Computed values

Task: estimate the optB88-vdW//r²SCAN+rVV10 result for the reaction [CH3S]* + HfCp(NMe2)3 → NMe2* + [CH3S]Hf(C5H5)(NMe2)2 (HfCp(NMe2)3 = (cyclopentadienyl)tris(dimethylamido)hafnium) at a full inhibitor layer of methanethiol (bound by MeSH → CH3S* + ½ H2; 6.3 per nm²), less one molecule per cell, on clean Ru(0001) surface (surface cell area 1.57 nm²) (remark: not checked against measurements; an unconfirmed saddle).
Answer: transition-state energy (relative to the separated reactants) 1.62 eV and activation barrier (from the adsorbed state) 2.50 eV